crystal & space group & case & functional & result \\
\hline
InSbS & C2/m & - & optB86b-vdW & calculated minimum vertical band gap 1.205 eV \\
(010)-oriented PdPtLa2Mg4 surface & Amm2 & 6.4 Å thin film & GGA-PBEsol & E_vac − EF 3.26 eV \\
Ni4Pt8VTa3 & I222 & - & PBEsol+DMFT & long-time d-shell moment in the paramagnet (maximum over sites) 0.660 μB; largest instantaneous d-electron local moment 2.010 μB; mass enhancement factor 1.334 \\
CrMoW2N4 & P-6m2 & - & GGA-PBEsol & formation energy -0.48 eV per atom \\